Relaxed structures from a DFT study of Co at the coincidence interface of Rh(111) with TiN(001)

They can include metastable forms and reference structures, such as a clean host or a free molecule. Learned potentials proposed many of the starting structures, and made any amorphous part.

A periodic cell (CoN44Rh95Ti44, net moment 3.2 μB), relaxed in r2SCAN with the first 38 atoms held:
184
Lattice="-2.6874 9.3093 0 -10.7495 0 0 0.4083 1.3822 21.9983" pbc="T T T"
N -6.881 10.196 18.382
Ti -6.222 1.343 18.542
N -8.317 1.757 18.542
N -1.761 2.547 18.546
Ti -3.831 2.932 18.534
N -5.904 3.469 18.491
Ti -7.936 3.831 18.547
N -10.029 4.297 18.529
N -3.457 5.067 18.523
Ti -5.543 5.539 18.524
N -7.606 6.022 18.494
N -11.761 6.814 18.474
N -5.158 7.612 18.507
Ti -7.256 8.15 18.543
N -9.307 8.539 18.509
Ti -4.852 9.744 18.547
Ti -10.439 2.173 18.62
Ti -1.404 4.754 18.635
Ti -9.648 6.369 18.592
Ti -3.11 7.27 18.577
Ti -11.348 8.917 18.623
N -2.752 9.334 18.558
Rh -2.211 2.111 20.636
Rh -3.568 4.478 20.612
Rh -7.611 6.613 20.608
Rh -4.902 6.829 20.635
Rh -8.946 8.991 20.632
Rh -7.676 2.021 20.659
Rh -6.253 4.283 20.658
Rh -3.489 9.085 20.696
Rh -4.891 2.052 20.825
Rh -9.053 4.38 20.77
Rh -6.227 9.084 20.819
Rh -2.175 6.724 20.885
Rh -10.283 2.064 21.022
Rh -0.878 4.394 21.004
Rh -10.323 6.718 20.964
Rh -11.631 9.037 21.001
Rh -6.691 4.525 0.898
Rh -8.049 6.848 0.939
Rh -8.053 2.207 0.959
Rh -5.347 2.223 0.966
Rh -2.685 2.224 1.025
Rh -9.369 4.546 1.046
Rh -4.017 4.576 0.957
Rh -5.344 6.894 0.98
Rh -9.403 9.177 0.962
Rh -6.691 9.211 0.989
Rh -10.701 6.888 1.122
Rh -2.659 6.864 1.103
Rh -4.019 9.193 1.055
Rh -10.703 2.219 1.16
Rh -1.306 4.539 1.153
Rh -12.045 9.209 1.151
Rh -5.366 3.759 3.13
Rh -6.695 1.436 3.179
Rh -4.032 1.429 3.174
Rh -1.335 1.429 3.238
Rh -8.021 3.765 3.19
Rh -2.694 3.763 3.219
Rh -9.356 6.094 3.246
Rh -6.703 6.081 3.151
Rh -4.039 6.09 3.197
Rh -8.046 8.411 3.181
Rh -5.376 8.411 3.193
Rh -2.663 8.415 3.249
Rh -9.348 1.444 3.285
Rh -10.698 3.769 3.281
Rh -12.054 6.094 3.272
Rh -10.697 8.424 3.279
Rh -2.684 0.638 5.37
Rh -10.719 0.657 5.413
Rh -5.378 0.651 5.405
Rh -6.712 2.977 5.419
Rh -4.042 2.979 5.367
Rh -1.32 2.982 5.388
Rh -8.043 5.308 5.444
Rh -5.384 5.312 5.366
Rh -2.668 5.308 5.372
Rh -6.717 7.622 5.409
Rh -4.024 7.616 5.388
Rh -12.053 7.653 5.447
Rh -8.024 0.655 5.49
Rh -9.364 2.992 5.471
Rh -10.707 5.328 5.469
Rh -9.373 7.641 5.499
Rh -2.678 2.199 7.505
Rh -1.335 4.526 7.545
Rh -4.031 4.565 7.49
Rh -2.671 6.846 7.529
Co -5.373 6.883 7.497
Rh -6.719 9.176 7.548
Rh -4.028 9.157 7.522
Rh -10.74 2.206 7.571
Rh -5.375 2.203 7.571
Rh -6.702 4.538 7.594
Rh -12.078 9.197 7.627
Rh -8.013 2.218 7.734
Rh -9.365 4.545 7.721
Rh -8.045 6.848 7.688
Rh -10.725 6.883 7.711
Rh -9.369 9.179 7.776
Rh -3.988 1.438 9.694
Rh -2.681 3.741 9.712
Rh -5.31 3.762 9.73
Rh -4.06 6.088 9.656
Rh -5.359 8.379 9.656
Rh -9.47 1.416 9.795
Rh -1.34 1.411 9.754
Rh -10.82 3.728 9.758
Rh -1.421 6.041 9.771
Rh -6.642 6.068 9.753
Rh -2.731 8.386 9.771
Rh -10.835 8.443 10.034
Rh -7.951 8.358 10.017
Rh -6.66 1.406 10.07
Rh -8.076 3.746 10.088
Rh -9.462 6.096 10.094
Ti -3.436 5.091 11.934
Ti -1.732 2.641 12.018
Ti -4.132 0.847 12.074
Ti -8.369 1.758 12.116
Ti -5.87 3.427 12.097
Ti -10.072 4.272 12.1
Ti -7.6 5.974 12.108
Ti -11.806 6.848 12.097
Ti -5.107 7.591 12.054
Ti -2.743 9.452 12.074
N -6.269 1.333 12.186
N -7.968 3.86 12.205
N -9.675 6.375 12.2
N -7.248 8.088 12.162
Ti -9.332 8.535 12.163
N -11.38 8.92 12.178
N -10.421 2.191 12.318
N -3.804 3.008 12.304
N -1.381 4.711 12.331
N -5.509 5.534 12.284
N -3.083 7.231 12.292
N -4.786 9.787 12.275
N -6.869 10.202 14.242
Ti -6.267 1.332 14.291
N -8.34 1.742 14.274
Ti -10.422 2.175 14.332
N -1.738 2.589 14.308
Ti -3.798 3.009 14.283
N -5.892 3.433 14.267
Ti -7.976 3.862 14.309
N -10.052 4.286 14.289
Ti -1.384 4.724 14.305
N -3.447 5.122 14.314
Ti -5.514 5.543 14.292
N -7.606 5.974 14.26
Ti -9.688 6.381 14.298
N -11.76 6.823 14.275
Ti -3.088 7.245 14.296
N -5.159 7.663 14.262
Ti -7.236 8.085 14.283
N -9.319 8.513 14.259
Ti -11.404 8.927 14.313
N -2.716 9.36 14.284
Ti -4.778 9.775 14.286
N -6.266 1.328 16.413
Ti -8.345 1.737 16.41
Ti -1.739 2.583 16.442
N -3.817 3.006 16.435
Ti -5.898 3.451 16.385
N -7.974 3.863 16.431
Ti -10.049 4.278 16.439
Ti -3.442 5.108 16.447
N -5.526 5.546 16.434
Ti -7.611 6.004 16.389
N -9.682 6.403 16.433
Ti -11.759 6.82 16.433
Ti -5.158 7.639 16.396
N -7.239 8.091 16.413
Ti -9.319 8.529 16.377
N -11.395 8.94 16.45
Ti -2.72 9.356 16.431
N -4.793 9.769 16.437
Ti -6.866 10.189 16.358
N -10.415 2.162 16.48
N -1.373 4.693 16.477
N -3.084 7.231 16.457

A periodic cell (CoN44Rh95Ti44, net moment 2.9 μB), relaxed in r2SCAN with the first 38 atoms held:
184
Lattice="-2.6874 9.3093 0 -10.7495 0 0 0.4083 1.3822 21.9983" pbc="T T T"
N -6.881 10.196 18.382
Ti -6.222 1.343 18.542
N -8.317 1.757 18.542
N -1.761 2.547 18.546
Ti -3.831 2.932 18.534
N -5.904 3.469 18.491
Ti -7.936 3.831 18.547
N -10.029 4.297 18.529
N -3.457 5.067 18.523
Ti -5.543 5.539 18.524
N -7.606 6.022 18.494
N -11.761 6.814 18.474
N -5.158 7.612 18.507
Ti -7.256 8.15 18.543
N -9.307 8.539 18.509
Ti -4.852 9.744 18.547
Ti -10.439 2.173 18.62
Ti -1.404 4.754 18.635
Ti -9.648 6.369 18.592
Ti -3.11 7.27 18.577
Ti -11.348 8.917 18.623
N -2.752 9.334 18.558
Rh -2.211 2.111 20.636
Rh -3.568 4.478 20.612
Rh -7.611 6.613 20.608
Rh -4.902 6.829 20.635
Rh -8.946 8.991 20.632
Rh -7.676 2.021 20.659
Rh -6.253 4.283 20.658
Rh -3.489 9.085 20.696
Rh -4.891 2.052 20.825
Rh -9.053 4.38 20.77
Rh -6.227 9.084 20.819
Rh -2.175 6.724 20.885
Rh -10.283 2.064 21.022
Rh -0.878 4.394 21.004
Rh -10.323 6.718 20.964
Rh -11.631 9.037 21.001
Rh -6.689 4.527 0.899
Rh -8.047 6.851 0.946
Rh -8.05 2.211 0.958
Rh -5.345 2.224 0.96
Rh -2.684 2.227 1.024
Rh -9.367 4.548 1.046
Rh -4.017 4.577 0.963
Rh -5.34 6.897 0.975
Rh -9.405 9.178 0.956
Rh -6.691 9.215 0.993
Rh -10.703 6.888 1.127
Rh -2.659 6.865 1.104
Rh -12.041 9.215 1.147
Rh -4.016 9.196 1.056
Rh -10.701 2.221 1.159
Rh -1.304 4.54 1.153
Rh -5.362 3.766 3.14
Rh -6.703 6.084 3.144
Rh -6.692 1.441 3.177
Rh -4.03 1.434 3.17
Rh -1.334 1.436 3.238
Rh -8.018 3.769 3.192
Rh -2.693 3.766 3.221
Rh -9.354 6.096 3.248
Rh -4.035 6.089 3.2
Rh -8.045 8.415 3.181
Rh -5.374 8.415 3.189
Rh -9.347 1.447 3.283
Rh -10.697 3.773 3.282
Rh -12.051 6.098 3.269
Rh -10.696 8.429 3.279
Rh -2.66 8.415 3.251
Rh -10.716 0.663 5.411
Rh -5.377 0.657 5.402
Rh -2.685 0.651 5.371
Rh -6.71 2.98 5.421
Rh -4.038 2.994 5.38
Rh -1.32 2.989 5.388
Rh -8.038 5.313 5.448
Rh -5.371 5.301 5.384
Rh -2.679 5.3 5.394
Rh -6.724 7.638 5.384
Rh -4.012 7.625 5.37
Rh -8.021 0.661 5.489
Rh -9.363 2.998 5.472
Rh -10.71 5.331 5.468
Rh -9.375 7.64 5.498
Rh -12.051 7.65 5.45
Rh -2.68 2.223 7.504
Co -4.017 4.547 7.489
Rh -1.341 4.53 7.544
Rh -2.682 6.836 7.532
Rh -5.363 6.859 7.505
Rh -6.725 9.204 7.543
Rh -4.012 9.169 7.519
Rh -10.738 2.211 7.567
Rh -5.363 2.213 7.57
Rh -6.698 4.519 7.601
Rh -12.074 9.198 7.627
Rh -8.011 2.213 7.736
Rh -9.364 4.554 7.717
Rh -10.725 6.889 7.709
Rh -8.04 6.854 7.687
Rh -9.371 9.181 7.777
Rh -3.981 1.443 9.702
Rh -1.328 1.414 9.739
Rh -5.287 3.768 9.706
Rh -2.688 3.752 9.691
Rh -4.037 6.057 9.667
Rh -5.356 8.406 9.677
Rh -9.465 1.42 9.794
Rh -10.816 3.727 9.758
Rh -6.642 6.049 9.784
Rh -1.415 6.045 9.77
Rh -2.724 8.383 9.776
Rh -10.832 8.445 10.035
Rh -7.955 8.364 10.01
Rh -6.658 1.407 10.072
Rh -8.069 3.743 10.088
Rh -9.453 6.097 10.088
Ti -1.734 2.637 11.988
Ti -3.431 5.088 11.995
Ti -5.106 7.581 11.991
Ti -4.129 0.843 12.077
Ti -8.369 1.757 12.114
Ti -5.874 3.424 12.085
Ti -10.076 4.269 12.104
Ti -7.603 5.974 12.12
Ti -11.8 6.85 12.088
Ti -2.744 9.45 12.086
N -6.269 1.332 12.184
N -7.969 3.857 12.204
N -9.676 6.373 12.199
N -7.247 8.085 12.166
Ti -9.331 8.534 12.163
N -11.379 8.921 12.177
N -10.423 2.187 12.317
N -3.804 3.005 12.299
N -1.38 4.704 12.328
N -5.511 5.528 12.283
N -3.084 7.237 12.296
N -4.784 9.784 12.281
N -6.869 10.199 14.242
Ti -6.267 1.332 14.29
N -8.341 1.741 14.274
Ti -10.426 2.175 14.332
N -1.739 2.586 14.311
Ti -3.798 3.002 14.282
N -5.893 3.431 14.264
Ti -7.976 3.857 14.308
N -10.053 4.284 14.288
Ti -1.381 4.721 14.307
N -3.447 5.121 14.304
Ti -5.517 5.545 14.289
N -7.606 5.972 14.262
Ti -9.689 6.381 14.3
N -11.761 6.822 14.274
Ti -3.091 7.246 14.293
N -5.159 7.66 14.267
Ti -7.232 8.085 14.284
N -9.318 8.512 14.259
Ti -11.403 8.926 14.314
N -2.716 9.359 14.284
Ti -4.779 9.77 14.286
N -6.267 1.327 16.412
Ti -8.344 1.736 16.41
Ti -1.74 2.583 16.444
N -3.817 3.005 16.433
Ti -5.897 3.451 16.385
N -7.974 3.862 16.431
Ti -10.05 4.278 16.438
Ti -3.442 5.107 16.441
N -5.526 5.546 16.433
Ti -7.611 6.004 16.389
N -9.682 6.402 16.433
Ti -11.759 6.82 16.433
Ti -5.158 7.637 16.404
N -7.238 8.09 16.414
Ti -9.32 8.528 16.376
N -11.395 8.939 16.45
Ti -2.72 9.355 16.43
N -4.793 9.768 16.438
Ti -6.866 10.189 16.358
N -10.416 2.161 16.48
N -1.373 4.692 16.477
N -3.085 7.231 16.456

A periodic cell (CoN44Rh95Ti44, net moment 3.3 μB), relaxed in r2SCAN with the first 38 atoms held:
184
Lattice="-2.6874 9.3093 0 -10.7495 0 0 0.4083 1.3822 21.9983" pbc="T T T"
N -6.881 10.196 18.382
Ti -6.222 1.343 18.542
N -8.317 1.757 18.542
N -1.761 2.547 18.546
Ti -3.831 2.932 18.534
N -5.904 3.469 18.491
Ti -7.936 3.831 18.547
N -10.029 4.297 18.529
N -3.457 5.067 18.523
Ti -5.543 5.539 18.524
N -7.606 6.022 18.494
N -11.761 6.814 18.474
N -5.158 7.612 18.507
Ti -7.256 8.15 18.543
N -9.307 8.539 18.509
Ti -4.852 9.744 18.547
Ti -10.439 2.173 18.62
Ti -1.404 4.754 18.635
Ti -9.648 6.369 18.592
Ti -3.11 7.27 18.577
Ti -11.348 8.917 18.623
N -2.752 9.334 18.558
Rh -2.211 2.111 20.636
Rh -3.568 4.478 20.612
Rh -7.611 6.613 20.608
Rh -4.902 6.829 20.635
Rh -8.946 8.991 20.632
Rh -7.676 2.021 20.659
Rh -6.253 4.283 20.658
Rh -3.489 9.085 20.696
Rh -4.891 2.052 20.825
Rh -9.053 4.38 20.77
Rh -6.227 9.084 20.819
Rh -2.175 6.724 20.885
Rh -10.283 2.064 21.022
Rh -0.878 4.394 21.004
Rh -10.323 6.718 20.964
Rh -11.631 9.037 21.001
Rh -6.691 4.529 0.906
Rh -8.051 6.851 0.94
Rh -8.052 2.212 0.958
Rh -5.346 2.224 0.959
Rh -2.687 2.228 1.028
Rh -4.017 4.58 0.958
Rh -5.343 6.902 0.98
Rh -9.405 9.181 0.956
Rh -6.691 9.215 0.988
Rh -9.373 4.549 1.053
Rh -10.701 6.892 1.122
Rh -2.658 6.869 1.104
Rh -12.042 9.216 1.148
Rh -4.017 9.198 1.055
Rh -10.702 2.221 1.159
Rh -1.306 4.542 1.153
Rh -5.368 3.77 3.127
Rh -6.706 6.087 3.148
Rh -6.694 1.444 3.177
Rh -4.031 1.44 3.177
Rh -1.338 1.439 3.239
Rh -8.021 3.769 3.193
Rh -2.694 3.765 3.22
Rh -9.357 6.101 3.246
Rh -4.036 6.093 3.197
Rh -8.046 8.418 3.18
Rh -5.375 8.42 3.186
Rh -9.351 1.451 3.287
Rh -10.698 3.774 3.281
Rh -12.054 6.098 3.272
Rh -10.698 8.431 3.277
Rh -2.663 8.423 3.252
Rh -10.724 0.671 5.415
Rh -5.381 0.658 5.404
Rh -2.69 0.668 5.387
Rh -6.713 2.984 5.419
Rh -4.038 2.978 5.375
Rh -1.34 2.984 5.406
Rh -8.046 5.312 5.447
Rh -5.383 5.313 5.364
Rh -2.666 5.308 5.374
Rh -6.727 7.646 5.379
Rh -4.016 7.637 5.37
Rh -12.052 7.659 5.449
Rh -8.028 0.667 5.491
Rh -9.371 2.999 5.475
Rh -10.709 5.33 5.467
Rh -9.376 7.647 5.498
Co -2.658 2.207 7.503
Rh -4.009 4.531 7.493
Rh -1.337 4.531 7.544
Rh -2.671 6.849 7.531
Rh -5.375 6.88 7.502
Rh -6.719 9.204 7.543
Rh -4.026 9.195 7.524
Rh -10.758 2.216 7.574
Rh -5.362 2.198 7.566
Rh -6.706 4.524 7.602
Rh -12.08 9.201 7.628
Rh -8.014 2.221 7.732
Rh -9.368 4.561 7.718
Rh -10.723 6.895 7.709
Rh -8.049 6.853 7.688
Rh -9.372 9.182 7.783
Rh -3.954 1.449 9.666
Rh -1.335 1.421 9.731
Rh -2.675 3.726 9.686
Rh -5.3 3.754 9.728
Rh -4.035 6.078 9.687
Rh -5.355 8.406 9.687
Rh -9.465 1.424 9.799
Rh -10.818 3.731 9.761
Rh -1.41 6.046 9.769
Rh -6.647 6.055 9.776
Rh -2.718 8.386 9.77
Rh -7.952 8.366 10.018
Rh -10.827 8.451 10.036
Rh -6.65 1.404 10.071
Rh -8.065 3.747 10.084
Rh -9.454 6.103 10.093
Ti -3.432 5.081 11.94
Ti -5.106 7.579 12.014
Ti -4.131 0.842 12.059
Ti -8.366 1.756 12.119
Ti -1.728 2.637 12.054
Ti -5.87 3.424 12.102
Ti -10.068 4.269 12.099
Ti -7.601 5.971 12.117
Ti -11.802 6.846 12.099
Ti -2.742 9.449 12.066
N -6.265 1.331 12.186
N -7.968 3.856 12.204
N -9.674 6.373 12.2
N -7.248 8.084 12.162
Ti -9.33 8.532 12.166
N -11.378 8.918 12.179
N -10.417 2.183 12.311
N -3.802 3.002 12.296
N -1.384 4.71 12.327
N -5.506 5.525 12.291
N -3.08 7.232 12.298
N -4.782 9.783 12.276
N -6.867 10.198 14.239
Ti -6.264 1.327 14.29
N -8.339 1.739 14.274
Ti -10.421 2.172 14.332
N -1.737 2.586 14.302
Ti -3.799 3.004 14.284
N -5.892 3.43 14.267
Ti -7.976 3.857 14.311
N -10.052 4.283 14.287
Ti -1.382 4.723 14.307
N -3.446 5.119 14.314
Ti -5.513 5.544 14.291
N -7.604 5.971 14.263
Ti -9.687 6.38 14.301
N -11.759 6.821 14.275
Ti -3.09 7.244 14.292
N -5.159 7.659 14.264
Ti -7.232 8.087 14.283
N -9.317 8.51 14.26
Ti -11.403 8.925 14.314
N -2.715 9.357 14.284
Ti -4.78 9.767 14.284
N -6.266 1.326 16.413
Ti -8.345 1.737 16.41
Ti -1.739 2.581 16.436
N -3.816 3.004 16.434
Ti -5.896 3.449 16.385
N -7.973 3.862 16.432
Ti -10.049 4.277 16.437
Ti -3.441 5.107 16.446
N -5.525 5.545 16.434
Ti -7.611 6.003 16.39
N -9.681 6.401 16.433
Ti -11.759 6.819 16.433
Ti -5.156 7.638 16.402
N -7.238 8.09 16.413
Ti -9.318 8.527 16.377
Ti -2.72 9.355 16.432
N -4.793 9.767 16.437
Ti -6.865 10.188 16.358
N -10.414 2.16 16.48
N -1.373 4.692 16.477
N -3.084 7.231 16.457
N -11.395 8.939 16.45

A periodic cell (CoN44Rh95Ti44, net moment 3.4 μB), relaxed in r2SCAN with the first 38 atoms held:
184
Lattice="-2.6874 9.3093 0 -10.7495 0 0 0.4083 1.3822 21.9983" pbc="T T T"
N -6.881 10.196 18.382
Ti -6.222 1.343 18.542
N -8.317 1.757 18.542
N -1.761 2.547 18.546
Ti -3.831 2.932 18.534
N -5.904 3.469 18.491
Ti -7.936 3.831 18.547
N -10.029 4.297 18.529
N -3.457 5.067 18.523
Ti -5.543 5.539 18.524
N -7.606 6.022 18.494
N -11.761 6.814 18.474
N -5.158 7.612 18.507
Ti -7.256 8.15 18.543
N -9.307 8.539 18.509
Ti -4.852 9.744 18.547
Ti -10.439 2.173 18.62
Ti -1.404 4.754 18.635
Ti -9.648 6.369 18.592
Ti -3.11 7.27 18.577
Ti -11.348 8.917 18.623
N -2.752 9.334 18.558
Rh -2.211 2.111 20.636
Rh -3.568 4.478 20.612
Rh -7.611 6.613 20.608
Rh -4.902 6.829 20.635
Rh -8.946 8.991 20.632
Rh -7.676 2.021 20.659
Rh -6.253 4.283 20.658
Rh -3.489 9.085 20.696
Rh -4.891 2.052 20.825
Rh -9.053 4.38 20.77
Rh -6.227 9.084 20.819
Rh -2.175 6.724 20.885
Rh -10.283 2.064 21.022
Rh -0.878 4.394 21.004
Rh -10.323 6.718 20.964
Rh -11.631 9.037 21.001
Rh -6.69 4.53 0.9
Rh -8.047 6.854 0.941
Rh -8.052 2.213 0.966
Rh -5.344 2.225 0.965
Rh -2.685 2.231 1.023
Rh -9.367 4.553 1.046
Rh -4.015 4.583 0.964
Rh -5.34 6.901 0.974
Rh -9.404 9.182 0.955
Rh -6.688 9.215 0.987
Rh -10.699 6.894 1.122
Rh -2.657 6.87 1.103
Rh -12.04 9.216 1.146
Rh -4.016 9.199 1.059
Rh -10.7 2.224 1.157
Rh -1.302 4.544 1.153
Rh -5.365 3.771 3.135
Rh -6.701 6.09 3.148
Rh -6.693 1.444 3.177
Rh -4.034 1.446 3.164
Rh -1.333 1.438 3.237
Rh -8.019 3.774 3.192
Rh -2.689 3.77 3.219
Rh -9.354 6.102 3.245
Rh -4.034 6.097 3.193
Rh -8.044 8.421 3.18
Rh -5.372 8.424 3.19
Rh -9.346 1.452 3.282
Rh -10.695 3.776 3.28
Rh -12.052 6.104 3.272
Rh -10.697 8.435 3.28
Rh -2.662 8.425 3.252
Rh -10.736 0.664 5.431
Rh -5.377 0.664 5.401
Rh -2.683 0.652 5.373
Rh -6.712 2.984 5.421
Rh -4.037 2.989 5.367
Rh -1.316 2.989 5.385
Rh -8.041 5.321 5.448
Rh -5.38 5.322 5.361
Rh -2.665 5.319 5.373
Rh -6.725 7.649 5.382
Rh -4.017 7.655 5.386
Rh -8.027 0.671 5.492
Rh -9.364 3.001 5.468
Rh -10.706 5.337 5.465
Rh -12.054 7.666 5.45
Rh -9.377 7.653 5.5
Rh -2.658 2.196 7.499
Rh -1.327 4.536 7.542
Rh -4.021 4.556 7.492
Rh -5.365 6.889 7.503
Rh -2.678 6.87 7.532
Rh -6.711 9.198 7.54
Co -3.994 9.181 7.519
Rh -10.74 2.217 7.564
Rh -5.367 2.206 7.573
Rh -6.708 4.526 7.606
Rh -12.089 9.208 7.628
Rh -8.013 2.231 7.732
Rh -9.362 4.566 7.715
Rh -10.725 6.895 7.709
Rh -8.044 6.86 7.695
Rh -9.371 9.191 7.778
Rh -5.32 8.42 9.646
Rh -3.968 1.443 9.698
Rh -1.323 1.401 9.709
Rh -5.299 3.762 9.727
Rh -2.67 3.755 9.708
Rh -4.031 6.082 9.691
Rh -2.72 8.404 9.741
Rh -9.464 1.428 9.797
Rh -10.812 3.737 9.756
Rh -6.641 6.063 9.784
Rh -1.403 6.053 9.768
Rh -7.94 8.37 10.015
Rh -10.826 8.453 10.034
Rh -6.648 1.411 10.07
Rh -8.066 3.754 10.089
Rh -9.446 6.111 10.091
Ti -1.736 2.628 11.974
Ti -3.432 5.083 11.968
Ti -5.111 7.579 12.007
Ti -4.132 0.842 12.082
Ti -8.365 1.753 12.115
Ti -5.872 3.423 12.098
Ti -10.076 4.266 12.104
Ti -7.601 5.969 12.124
Ti -11.801 6.847 12.09
Ti -2.742 9.441 12.111
N -6.27 1.329 12.186
N -7.97 3.854 12.205
N -9.675 6.37 12.2
N -7.245 8.084 12.165
Ti -9.33 8.528 12.162
N -11.379 8.915 12.177
N -10.426 2.181 12.309
N -3.804 3.001 12.305
N -1.381 4.704 12.331
N -5.51 5.523 12.289
N -3.082 7.235 12.298
N -4.782 9.779 12.27
N -6.868 10.197 14.242
Ti -6.266 1.328 14.291
N -8.341 1.738 14.273
Ti -10.427 2.173 14.332
N -1.739 2.583 14.312
Ti -3.794 3.002 14.283
N -5.892 3.428 14.267
Ti -7.978 3.854 14.311
N -10.053 4.281 14.288
Ti -1.382 4.716 14.303
N -3.447 5.118 14.31
Ti -5.517 5.543 14.292
N -7.606 5.969 14.263
Ti -9.689 6.379 14.3
N -11.76 6.819 14.276
Ti -3.092 7.24 14.294
N -5.159 7.658 14.265
Ti -7.232 8.082 14.285
N -9.318 8.509 14.259
Ti -11.401 8.924 14.314
N -2.716 9.356 14.284
Ti -4.781 9.769 14.288
N -6.266 1.326 16.413
Ti -8.344 1.735 16.41
Ti -1.739 2.581 16.445
N -3.816 3.004 16.434
Ti -5.898 3.449 16.386
N -7.974 3.86 16.432
Ti -10.05 4.276 16.438
Ti -3.441 5.106 16.445
N -5.525 5.544 16.434
Ti -7.611 6.002 16.389
N -9.682 6.401 16.433
Ti -11.759 6.818 16.434
Ti -5.157 7.636 16.402
N -7.239 8.089 16.414
Ti -9.32 8.527 16.377
Ti -2.721 9.354 16.425
N -4.794 9.767 16.438
Ti -6.865 10.187 16.357
N -10.416 2.16 16.48
N -1.373 4.691 16.478
N -3.085 7.229 16.457
N -11.395 8.938 16.45
